DFT results

With r2SCAN+rVV10, we obtain for tetrakis(dimethylamido)hafnium adsorbed on a full inhibitor layer of pyridine (bound by pyridine → C5H4N* + ½ H2; 4.7 per nm²), less one molecule per cell, on bare Cu(111) (1.48 nm² cell) a shortest H–Cu distance between the molecule and the surface (H in the molecule, Cu in the surface) of 2.67 Å, a precursor Hf height relative to the top of the undisturbed layer (highest heavy atom) of 2.0 Å and a net QTAIM (Bader) charge of the adsorbed species of -0.02 e.